crystal & space group & functional & remark & effective mass of electrons [m_0] \\
\hline
Ba2 Hf1 S2 Se2 & No. 139 & HSE & - & 0.27 \\
La1 Rb2 S4 Sc1 & No. 164 & SCAN+rVV10 & - & 0.77 \\
As1 Be1 Ge1 P1 & No. 24 & GGA-PBEsol & - & 0.31 \\
NaCd2GaSe2S2 & Fmm2 & r2SCAN+D3(BJ) & - & 0.18 \\
Au2 Cl6 Zr1 & No. 164 & r²SCAN & doubtful & 0.43 \\
As2 O2 Se1 Sr2 Te2 & No. 12 & AK13 & doubtful & 0.39 \\
Al2 Mg2 S2 Se3 & No. 164 & MGGAC & - & 0.42 \\
GaAlAsSb & Pmc21 & MVS & doubtful & 0.19 \\
Al1 In1 Se2 & No. 15 & AK13 & - & 0.28 \\
Cs4Li4Te3Se & I4mm & r²SCAN & doubtful & 0.73 \\
BeCdZn2S4 & I-42m & GGA-PBEsol & - & 0.20 \\
Sr3BiBr3 & Pm-3m & HISS & - & 0.34 \\